DFT results

When rhombohedral BiSc$_{2}$LiO$_{6}$ (R3) (ordered, space group R3, 75% unlike pairs) is calculated with RPA@r2SCAN, the energy per atom referenced to the R3-ordered phase with 100% unlike pairs is -14.35 meV per atom.
We ran HSE on trigonal thulium oxyselenide (Tm$_{2}$O$_{2}$Se) (P$\bar{3}$m1) (in the Tm$_{2}$O$_{2}$S lattice) (remark: doubtful: the run may have ended in a false, metastable or unconverged electronic or spin state) and found that its computed band gap is 0.00 eV.